According to r2SCAN, the (010) surface plane of La$_2$Rh$_3$Sn$_5$ (space group Ibam, No. 72) (Sn termination above LaRh) has a surface energy σ of 0.97 J/m2.

According to HSE06, Cl on Te's site in ZnTe (space group F-43m) (remark: the host may rearrange around Cl_Te(-1)) has a metastable acceptor ionization energy (0/1-) of 1.27 eV and a metastable (0/1-) charge transition level below the CBM of 0.96 eV.

According to r2SCAN, Be on C's site next to Ge on C's site in C (space group Fd-3m) (remark: at or just beyond a band edge in HSE06) has a (1+/0) charge transition level above the VBM of -0.22 eV.

According to HSE06, the F vacancy (V$_{\mathrm{F}}$) in AgZnAlF$_6$ (space group P$\bar{3}$1c, No. 163) has a (1+/1-) charge transition level above the VBM of 3.24 eV and a (1+/1-) charge transition level below the CBM of 1.40 eV.